First-principles data

Within r2SCAN, CaMgS<sub>2</sub> in P4/mmm is found to have a cell volume per atom of 20.6 A^3/atom.

FePd<sub>4</sub>Cu<sub>3</sub> in P4/mmm was studied in r2SCAN, where its cell volume per atom equals 13.4 A^3/atom.

Within r2SCAN, HfTi<sub>2</sub>AlC in P4/mmm (remark: metallic, and in good metals electrons carry most of the heat) is found to have a bulk/shear modulus ratio of 1.68, a longitudinal speed of sound of 6.53 km/s, a transverse acoustic velocity of 3.76 km/s, a Debye sound velocity v<sub>D</sub> of 4.17 km/s, a characteristic Debye temperature Θ of 498 K and an amorphous limit of the lattice thermal conductivity of 1.3 W/(m·K).

Within HSE06, MnRe2O8 in C2/m is found to have a theoretical energy gap of 3.71 eV.